Simulation summary

With transition-state theory on ωB97M-V//r²SCAN+rVV10, we obtain for the reaction O-[C4H12NSi]* + Hf(OiPr)4 → O-Hf(OiPr)3* + [C4H12NSi]OiPr (Hf(OiPr)4 = tetraisopropoxohafnium) at a full inhibitor layer of bis(dimethylamino)dimethylsilane (bound by SiMe2(NMe2)2 + H* → SiC4H12N* + C2H7N; 1.7 per nm²), less one molecule per cell, on OH-terminated amorphous HfO₂ (6.7 OH nm⁻²) (surface cell area 1.19 nm², p = 10 Pa) (remark: not checked against measurements; crowded by its periodic images; one patch of a glass that a learned potential made; with estimated vibrations) a lg(r_net / s⁻¹) per site, competing pathways excluded, T = 150 °C of -5.0, a lg(r_net / s⁻¹) per site, competing pathways excluded, T = 250 °C of -3.3 and a lg(r_net / s⁻¹) per site, competing pathways excluded, T = 350 °C of -3.8.
Calculations on (1,3-cyclohexadiene)(p-cymene)ruthenium adsorbed on a full inhibitor layer of bis(dimethylamino)dimethylsilane (bound by SiMe2(NMe2)2 → SiC4H12N* + C2H6N*; 1.1 per nm²), less one molecule per cell, on clean (100)-oriented TiN surface (1.78 nm² supercell) with transition-state theory on optB88-vdW//r²SCAN+rVV10 (remark: not checked against measurements; with estimated vibrations) yield a molecular desorption activation energy from the local Arrhenius slope at 250 °C of 1.37 eV, a log10 of the rate constant for non-dissociative desorption in s⁻¹ at 150 °C of 2.6, a log10 of the rate constant for non-dissociative desorption in s⁻¹ at 250 °C of 5.7 and a log10 of the rate constant for non-dissociative desorption in s⁻¹ at 350 °C of 7.8.